With PET-OMAD-S (machine-learned potential), we obtain for In in P6₃/mmc (started as P63/mmc) (remark: doubtful) an energy relative to the I4/mmm structure of 5.27 meV/atom.